First-principles data

r2SCAN+rVV10 gives tricarbonyl(2,3-dimethylbutadiene)ruthenium adsorbed on bare β-Mo2N(001) (intact molecule, surface coverage 0.69 nm^-2) (remark: partly dissociated, with a bond stretched by over 18%; the surface is metastable, as it has a lower form) a deformation energy of the surface of 1.24 eV, an adsorbate contribution to the deformation energy of 7.44 eV, a ΔE_int of the deformed adsorbate and slab of -12.61 eV and a non-local van der Waals contribution to the adsorption energy of -1.26 eV.
CCSD(T)//ωB97X-D3(BJ) predicts that the electron-attachment-induced cleavage of vapor-phase SiClBrI₂ into neutral SiClI₂ and the atomic bromine anion (remark: not checked against measurements) has a thermochemical threshold at 0 K of 0.39 eV.
BEEF-vdW on rev-vdW-DF2 geometries gives an ordered monolayer of the sulfonic acid C8H18O3S (R-SO3H → RSO3* + ½ H2, R = octyl) on clean tungsten (110) surface (remark: this kind of calculation missed its lab check) a packing density with the lowest energy per molecule among 3.54, 4.04 and 4.72 of 4.04 molecules/nm².
r2SCAN meta-GGA gives interstitial Na paired with a N-on-O substitution in low quartz (silica) (charge +1, C1 symmetry, local vibrational mode: the highest of 2, an asymmetric Si-N-Si stretch, in a phonon gap) a fractional contribution of the defect's nitrogen atom to the kinetic energy of the mode of 0.34, a fraction of the mode's kinetic energy on a nearby O atom of 0.30, a kinetic energy fraction of the mode localized on a Si neighbor at 1.72 Å from the defect N of 0.05, a kinetic energy fraction of the mode localized on a Si neighbor at 1.73 Å from the defect N of 0.04 and an inclination to the c axis of the motion of the nitrogen atom in the defect of 57 degrees.
r2SCAN+rVV10 gives non-polar orthorhombic (Pbcn) HfO2 with Co on 9.38% of the cation sites and compensating vacancies on 4.69% of the O sites (stress-free, one quasi-random Hf29Co3O61 cell) an average AIM (Bader) charge of Co of 1.36 e, an average AIM (Bader) charge of Hf of 2.72 e and an average AIM (Bader) charge of O of -1.36 e.
r2SCAN with half a core hole predicts that the mean spectrum of 8 random O atoms in amorphous oxide with a metal composition of In:Ga:Zn = 4:2:3 (melt-quench model no. 1, without defects, 1 eV smearing, energy calibration from the experimental ZnO peak position) (remark: such values missed their lab check; a learned potential made the glass) has an O K-edge absorption threshold (taken at a cross-section of 0.25 Mb) of 531.58 eV, a centre of gravity of the oxygen K-edge X-ray absorption spectrum over 528–548 eV of 538.75 eV, a 1st peak energy in O K-XANES (of 2 peaks) of 533.9 eV and an absorption peak position E_peak at the O K edge (peak 2 of 2) of 538.5 eV.
r2SCAN+rVV10 gives the reaction OH* + aniline → NHPh* + H2O on OH-covered Cu₂O(100) (5.6 bridging OH per nm²), a model for native Cu oxide (1.43 nm² supercell) a H–O separation at the saddle point for the bond that forms of 1.15 Å, a Cu–N separation at the saddle point for the bond that forms of 1.93 Å, a N–H separation at the saddle point for the bond that breaks of 1.35 Å, a Cu-O interatomic distance at the TS geometry (shorter of two bonds broken in the reaction) of 2.05 Å, a longer of the two scissile Cu–O bond lengths in the TS geometry of 3.44 Å and a minimum possible magnitude of the transition state's imaginary frequency of 461 cm^-1.
DFT (PBEsol) gives antisite mixing between the sublattices of iridium monosilicide in Pnma (LRO parameter 0.76, ordered = 1, random = 0) (remark: part may come from the host's own distortion; the lattice partly rebuilt itself on relaxing; a cell changed shape, which a film might not allow) an rms displacement u_rms of atoms from their lattice sites of 0.47 Å and a largest principal strain against the perfect crystal at equal volume (in any cell, uncertain by up to 2 points) of 10.1 %.